Simulation summary

[EAM (force field)] Co5Pd intermetallic (P-3m1, no. 164): mean atomic volume = 11.9 A^3/atom